Simulation summary

According to r2SCAN meta-GGA, Co4ZnZr in F-43m, No. 216 has a N_4d(EF) of Zr in states/(eV·Zr atom) of 0.53, a N_3d(EF) of Co in states/(eV·Co atom) of 1.42 and a N_3d(EF) of Zn in states/(eV·Zn atom) of 0.012.

At the r2SCAN meta-GGA level, As4Pd3Sr2Zn in P-4m2, No. 115 shows a Pd–As nearest-neighbor distance of 2.53 Å, a Zn–As nearest-neighbor distance of 2.62 Å and a Sr–As nearest-neighbor distance of 3.35 Å.

According to r2SCAN meta-GGA, Pd3Rh2Y in Cmmm, No. 65 has a DOS at the Fermi level of 0.81 per eV per atom.

At the r2SCAN shifted to the HSE06 gap level, MgCd2S3 in Cmc21 shows a refractive index at 589 nm for light polarized along a of 2.26, a refractive index along the b axis at 589 nm of 2.27 and an index of refraction along c at a wavelength of 589 nm of 2.27.

According to r2SCAN meta-GGA, GaInMg3 in P21/m, No. 11 has an average Bader charge of Mg of 1.34 e, an average Bader charge of In of -2.15 e and an average Bader charge of Ga of -1.87 e.

According to r2SCAN+U, Ce5O12Ta2 in C2/m, No. 12 has a magnetization M of 0.0 Bohr magnetons per atom.

According to r2SCAN meta-GGA, AcCe2CuN4 in Cmcm, No. 63 has a number of 6d electrons per actinium atom in filled states of 1.4, a barycentre of the filled part of the Ac 6d band referenced to the valence band edge Ev of -2.15 eV, a number of 5f electrons per actinium atom in filled states of 0.4, a barycentre of the filled part of the Ac 5f band referenced to the valence band edge Ev of -1.89 eV, a number of 2p electrons per nitrogen atom in filled states of 3.9 and a barycentre of the filled part of the N 2p band referenced to the valence band edge Ev of -1.91 eV.

According to r2SCAN meta-GGA, ordered Ga0.25Al0.75N in Pm, No. 6 has an elastic stiffness C11 of 397 GPa, an elastic stiffness C12 of 101 GPa, an elastic stiffness C13 of 102 GPa, an elastic stiffness C22 of 397 GPa, an elastic stiffness C23 of 137 GPa and an elastic stiffness C33 of 395 GPa.

At the r2SCAN+rVV10 level, NiTe2Y6 in P-62m, No. 189 shows a bulk modulus B0 of 64 GPa.

At the r2SCAN meta-GGA level, Al9CaFe2 in P6/mmm, No. 191 shows a Fe–Al nearest-neighbor distance of 2.31 Å and a Ca–Al nearest-neighbor distance of 3.44 Å.

According to r2SCAN meta-GGA, CGa2Sc6 in Fm-3m, No. 225 has a Sc–C nearest-neighbor distance of 2.19 Å and a Sc–Ga nearest-neighbor distance of 3.14 Å.

At the r2SCAN meta-GGA level, CoIrRuV in Pmmm, No. 47 shows an abs. cross section per particle volume (small sphere in water, 400–700 nm) of 6.7 μm²/μm³ and an abs. cross section per particle volume (small sphere in water, 700–1350 nm) of 2.3 μm²/μm³.